Calculated properties

fluorine-terminated bixbyite-type Y2O3(111) with a F surface density of 3.1 nm⁻², reaction Y* + 3 F* + 2 HI(g) → Y vacancy + YFI2(g) + 2 HF(g) at a top Y atom (originally bonded to 3 O and 3 F), A = 1.94 nm² per surface cell by r²SCAN+rVV10 (remark: this method missed its lab check on which materials etch) → overall reaction energy per atom removed 8.84 eV
monoclinic ZrO2 (P21/c), N on O's site next to Ta on Zr's site, charge -1, spin 1/2, on the O site with 4 Zr at a mean 2.21 Å, about C1 symmetry, nucleus: Ta with 6 O at 2.06 to 2.26 Å and 1 N at 2.11 Å, part of the defect and with the most spin by HSE06 (remark: transition-metal guests' couplings missed their lab check; much of the isotropic part may be the PAW potential's error; the PAW potential made test molecules' isotropic parts too large; the orbital term is left out, and may be large; the isotropic part lacks core polarization; in a test radical the isotropic part was over 25% off the all-electron value) → principal ¹⁸¹Ta hyperfine value (smallest in size) -242 MHz, principal ¹⁸¹Ta hyperfine value (middle in size) -424 MHz, principal ¹⁸¹Ta hyperfine value (largest in size) -475 MHz
monoclinic gallia, Al-Li pair (Al_Ga–Li_Ga), charge -1, spin 1/2, on the Ga site with 4 O at a mean 1.84 Å and the Ga site with 6 O at a mean 2.00 Å, about C1 symmetry, nucleus: O with 2 Ga at 1.78 to 1.84 Å and 1 Li at 1.83 Å, 2.94 Å from the atom with the most spin by HSE06 → isotropic ¹⁷O hyperfine coupling a -2.96 MHz, axial ¹⁷O hyperfine coupling b (A∥ = a + 2b) -3.29 MHz, quadrupole coupling eQVzz/h of ¹⁷O -5.89 MHz, field-gradient asymmetry η 0.64, net spin on the atom (in its Voronoi cell) 0.017 electrons, net s spin on the atom (in its PAW sphere) 0.001 electrons
the gas-phase dissociative ionization e⁻ + CoCp(vtms) → CoCp + SiMe3(vinyl)⁺ + 2 e⁻, vtms: vinyltrimethylsilane by r²SCAN-D4//ωB97X-D3(BJ) (remark: not checked against measurements) → thermochemical threshold energy at 0 K 11.12 eV
aqueous [Sn(C2H3O2)(OH)(H2O)], distorted trigonal pyramidal, singlet, ligand bound by 1 carboxyl O; ligand, in any protonation state: acetate by B3LYP-D4/C-PCM with no outer waters → highest harmonic wavenumber 3778 cm-1
hexagonal tantalum diboride (P6/mmm), F bound to the B vacancy, fluorine uptake from gaseous F2 at a site bordered by 1 B, counting the cost of creating the vacancy by moving one B to its elemental phase by RPBE on rescaled r²SCAN geometries (remark: not checked against measurements; the real crystal is probably full of vacancies, unlike this ideal one) → solution energy (without zero-point energy) 1.38 eV, solution energy (with zero-point energy from r2SCAN) 1.43 eV
SiF adsorbed at the Si-terminated ZrSi2(021) surface, indexed with c < a < b by RPBE//rev-vdW-DF2 (remark: the same calculation in rev-vdW-DF2 missed its lab check) → formation energy (against HF(g), SiH4(g) and H2(g)) -1.58 eV
anatase cell of 16 TiO2 units in which zinc replaces 1 of the titanium atoms and fluorine replaces 2 of the oxygen atoms, lowest-energy config. found, stress = 0, SG P-4m2 by LDA (remark: not checked against measurements) → calculated band gap 1.98 eV
the reaction CH2CC(O)O* → CHCC(O)O* + H* on Ir(100) by rev-vdW-DF2 → C-H distance in the transition state (breaking bond) 1.54 Å, magnitude of the transition state's imaginary frequency (rigid slab) 896 cm-1, net Bader charge on the adsorbate in the transition state -0.88 e, zero-point correction to the forward barrier -0.17 eV
orthorhombic disilicon dinitride oxide (Cmc21), Al-B pair (Al_Si–B_Si), charge 0, spin 1, about C1 symmetry, nucleus: Si with 1 O at 1.60 Å and 3 N at 1.70 to 1.81 Å, 4.29 Å from the atom with the most spin by HSE06 (remark: the isotropic part lacks core polarization) → principal ²⁹Si hyperfine value (smallest in size) 13.3 MHz, principal ²⁹Si hyperfine value (middle in size) 13.6 MHz, principal ²⁹Si hyperfine value (largest in size) 14.2 MHz
a-SiO2-coated a-InGaZnO4, O atom (bonded to 1 O at 1.45 Å and 2 Zn at 1.99 to 2.04 Å; bonded to the added O; 2.5 Å into the amorphous InGaZnO4 from the interface) at interstitial O (charge 0; 1.7 Å into the amorphous InGaZnO4 from the interface) in a stack by PBEsol ΔSCF on HSE06 geometries (remark: atoms' shifts narrowly missed their lab check; one small model of the interface; a final state kept from drawing electrons into an empty level) → core-level O 1s binding-energy shift (relative to the mean line inside the amorphous InGaZnO4 without the defect) 1.64 eV, initial-state part of the O 1s shift (relative to the mean line inside the amorphous InGaZnO4 without the defect) 1.08 eV, final-state (screening) part of the O 1s shift (relative to the mean line inside the amorphous InGaZnO4 without the defect) 0.56 eV
zinc-blende CdTe (F-43m), Ag on Cd's site next to interstitial H, charge 0, C3v symmetry, local vibrational mode: the highest of 2, mainly a stretch of Te-H by r²SCAN → harmonic wavenumber 1746 cm-1, harmonic wavenumber (64-site cell, one k-point) 1754 cm-1, harmonic wavenumber (D in place of the defect's H) 1240 cm-1
S_N substitutional at an N dangling-bond site with two Al and one Ga neighbour, near a SiO2/polar-face Al0.25Ga0.75N interface, interface 2 (SiO2 on N-polar Al0.25Ga0.75N(000-1)), 1.0 Å into the Al0.25Ga0.75N by HISS (remark: one site in one model; the same calculation in HSE06 missed its lab check) → transition level above valence band of Al0.25Ga0.75N (+1/0) 0.24 eV
orthorhombic dinickel silicide (Pnma), brittle cleavage parallel to the (001) crystallographic plane, isostructural with Co2Si, b axis shortest and c longest, split between layers 0.63 Å apart to give two nickel-terminated surfaces by r²SCAN → traction (at a rigid opening of 0.15 Å) 18.6 GPa, traction (at a rigid opening of 0.3 Å) 27.8 GPa, traction (at a rigid opening of 0.45 Å) 30.9 GPa, traction (at a rigid opening of 0.5 Å) 31.1 GPa, traction (at a rigid opening of 0.6 Å) 30.6 GPa, traction (at a rigid opening of 0.8 Å) 28.7 GPa
O at the Σ13 (510)[001] symmetric tilt grain boundary in bcc W, one solute atom per 0.77 nm² by PBEsol (remark: the same calculation in r2SCAN missed its lab check) → segregation energy from an interstitial site in bulk W (negative if bound) (most stable site) -3.21 eV
SiF(ads) → F(ads) + Si(ads) on Si-terminated HfSi(210) in the b < c < a axis setting by harmonic transition-state theory on optB88-vdW//rev-vdW-DF2 (remark: the same calculation in rev-vdW-DF2 missed its lab check on barriers) → log10 of the forward rate constant in s⁻¹ (200 °C) 11.1, log10 of the forward rate constant in s⁻¹ (300 °C) 11.4, log10 of the forward rate constant in s⁻¹ (400 °C) 11.6, log10 of the backward rate constant in s⁻¹ (300 °C, per site at unit coverages) 5.9